{"compound": "rhombohedral Cs5CuAs2", "space_group": "R-3m", "method": "PET-OMat-S+D3(BJ) (machine-learned potential)", "lowest zone-centre optic mode frequency (negative when imaginary) [cm⁻¹]": 34.13}
{"compound": "trigonal ZrCo2P2", "space_group": "P-3m1", "method": "DFT-PBEsol", "stiffness matrix element C33 [GPa]": 297.4, "stiffness matrix element C44 [GPa]": 104.6, "VRH Poisson's ratio": 0.304, "polycrystalline longitudinal sound velocity [km s⁻¹]": 6.835, "vt (polycrystal) [km s⁻¹]": 3.625, "θD^el [K]": 504.4}